First-principles data

When ZnCr2SnO6 [R3] is calculated with r²SCAN+U, the bulk elastic modulus is 206 GPa.